Task: estimate the hybrid DFT (HSE06) result for interstitial Mg (Mg(i)) in rutile TiO2 (P42/mnm, no. 136).
Answer: distance between Mg and its nearest neighbor O in the +2 charge state 1.87 angstrom and distance between Mg and its nearest neighbor O in the +1 charge state 1.87 angstrom